Computed values

Within r2SCAN meta-GGA, ZrVB4 (Immm) (remark: doubtful: it includes the strain energy of another functional's geometry) is found to have a mixing enthalpy with respect to P6/mmm ZrB2 and P6/mmm VB2 of 108.7 meV per atom.